First-principles data

ScV2Ga4 (space group I4/mmm)
functional: r²SCAN
energy of formation: -0.48 eV per atom

TiMg4SiO8 (space group F-43m, cubic)
functional: HSE
calculated band gap: 6.49 eV

MgCa3O4 (space group Cmmm, orthorhombic)
functional: r²SCAN
lowest optical phonon at the zone centre (negative if imaginary): 135.1 cm⁻¹
mean electronic relative permittivity: 3.478
long-wavelength refractive index (mean over directions): 1.865

SnAuAgIn (space group I-4m2)
functional: GGA-PBEsol
lowest optical phonon at the zone centre (negative if imaginary): 47.83 cm⁻¹